DFT results

| formula | space group | case | method | remark | result | measured |
|---|---|---|---|---|---|---|
| Ag2CoSiTe4 | I-42m, No. 121 | +2.4% biaxial strain in the (001) plane | HSE06 | - | largest local spin magnetic moment μ_spin 2.522 Bohr magnetons | - |
| ZnHgAs2P2 | C2, No. 5 | C2 order with 83% unlike pairs | PET-MAD-S 1.6 (machine-learned potential) | - | energy relative to the C2 ordering with 67% unlike pairs 19.65 meV atom⁻¹ | - |
| MgCr2Cl6 | C2/m, No. 12 | - | rVV10 | - | V/N 22.3 Å³ per atom | - |
| TaMo4 | C2/m, No. 12 | - | TM | - | DOS within ~0.2 eV of EF 0.512 states/eV per atom | - |
| YAgAl | C2/m | - | PET-OMat-S (machine-learned potential) | - | softest optical mode frequency at q = 0 (negative if unstable) 74.36 cm^-1 | - |
| SiH4 | I-43m, No. 217 | - | r2SCAN+rVV10 | - | directionally averaged hole effective mass (harmonic mean) 1.253 mₑ | - |
| NbGe2 | I4/mmm, No. 139 | - | vdW-DF2 | - | DOS within ~0.2 eV of EF 0.383 states/eV per atom; mean Fermi speed 6.008 10⁵ m/s | - |
| Pb6S2SeTe3 | Pmmm, No. 47 | +1.5% biaxial strain in the (001) plane | HSE06 | - | calculated band gap 0.35 eV | - |
| V2WCr2 | R-3m, No. 166 | - | r2SCAN+SOC | - | DOS within ~0.2 eV of EF 0.565 states/eV per atom | - |
| MgZn2WN4 | I-42m, No. 121 | - | r2SCAN | - | V/N 12.4 Å³ per atom | - |
| LiLuTe2 | R-3m, No. 166 | - | vdW-DF-cx | doubtful: it includes the strain energy of another functional's geometry | formation energy from the elements -1.28 eV/atom | - |
| LaHfSbO6 | P312, No. 149 | +0.5% biaxial strain in the (11-20) plane | PBEsol | - | V/N 14.3 Å³ per atom | - |
| LiP2VS6 | P2/c, No. 13 | - | BEEF-vdW | not the ground state; doubtful: it includes the strain energy of another functional's geometry | formation energy from the elements -0.66 eV/atom | - |
| Cs3O4F | I4/mmm | - | TPSS | - | DOS within ~0.2 eV of EF 1.605 states/eV per atom | - |
| HfNbCGe | P-3m1, No. 164 | +2.4% biaxial strain in the (11-20) plane | r2SCAN | - | DOS within ~0.2 eV of EF 0.376 states/eV per atom; energy relative to the unstrained structure 16.38 meV atom⁻¹; mean in-plane stress σ∥ (positive = tensile) 7.221 GPa | - |
| Nb2WTe6 | C2/m, No. 12 | - | LDA | doubtful | DOS within ~0.2 eV of EF 0.336 states/eV per atom | - |
| Co2Pd2Ni | I4mm | - | r2SCAN | - | total magnetic moment per atom 1.03 Bohr magnetons per atom | - |
| Sr2Nb2O7 | C2/m | - | PBEsol | - | softest optical mode frequency at q = 0 (negative if unstable) 84.76 cm^-1; average ε∞ 3.465; long-wavelength refractive index n∞ averaged over polarisation directions 1.861 | Sr2Nb2O7 (Cmc21): refractive index = 2.06 (at 589 nm, least principal value) |
| InTaO4 | Cmcm, No. 63 | -1.6% biaxial strain in the (001) plane | optB88-vdW | - | electron band mass 0.60 mₑ | - |
| Ni5Ag3 | Fmmm | -3.6% uniaxial strain along [100] | PET-OMat-S (machine-learned potential) | - | V/N 13.1 Å³ per atom | - |
| inverse perovskite Sc3InN | - | +1% uniaxial strain along [001] | PBEsol | - | DOS within ~0.2 eV of EF 0.468 states/eV per atom; energy relative to the unstrained structure 1.047 meV atom⁻¹; uniaxial normal stress (compression negative) 2.039 GPa | - |
| Mg2Ge5ZnO8 | P4mm, No. 99 | - | r2SCAN+rVV10 | - | strong-absorption onset (α = 10 μm⁻¹) 3.053 eV; power reflection coefficient at 589 nm 20.73 %; index of refraction n for 589 nm light 2.666; index of refraction n for 193 nm light 1.714; extinction coefficient κ (λ = 193 nm) 1.187 | - |
| Se | C2/c, No. 15 | +1% biaxial strain in the (001) plane, other dimensions held | r2SCAN+D3(BJ) | - | mean nearest-neighbour (NN) spacing 2.348 Å; smallest first-neighbour distance of selenium 2.340 Å; longest Se–neighbour distance in the first coordination sphere 2.367 Å | - |
| PbWO4 | I41/amd | - | vdW-DF2 | - | θD from the mean sound velocity 190.0 K | - |
| Lu3IrO6 | R-3, No. 148 | on the lattice of Sc3IrO6 | r2SCAN | doubtful | directionally averaged hole effective mass (harmonic mean) 1.987 mₑ | - |
| GeSi2 | P6222 | - | PET-OMAD-S (machine-learned potential) | - | V/N 15.8 Å³ per atom | - |
| CO2 | P42/mnm | at 2 GPa | HSE06+D3 | - | calculated band gap 8.42 eV | - |
| Hg3Bi2S2Cl8 | C2/m | - | rev-vdW-DF2 | - | electron band mass 1.59 mₑ | - |
| LuVN2 | P6_3/mmc, No. 194 | on the lattice of LuNbN2 | PBEsol | doubtful: the gap is so narrow that the bands may be crossed or inverted | calculated band gap 0.04 eV | - |
| Pb2Hf2ZrO8 | C2/m | at 5 GPa | HSE06 | - | calculated band gap 4.49 eV | - |
| MgZnSn | P6_3/mmc, No. 194 | - | PBEsol | - | DOS within ~0.2 eV of EF 0.347 states/eV per atom; GH 5.47 GPa; polycrystalline Young's modulus (Hill) 15.90 GPa; elastic modulus C11 68.75 GPa; elastic modulus C12 65.58 GPa; elastic modulus C13 40.48 GPa | - |
| PbMoF6 | P312, No. 149 | -1.5% uniaxial strain along [0001] | r2SCAN | - | V/N 17.1 Å³ per atom | - |